tetragonal PdTa<sub>2</sub> [P4/nmm] by PET-MAD-S 1.6 (machine-learned potential) → elastic constant C44 85.26 GPa, Poisson's ratio (Hill average) 0.362, longitudinal speed of sound in a polycrystal 3.901 km/s, transverse speed of sound in a polycrystal 1.813 km/s, elastic Debye temperature 236.6 K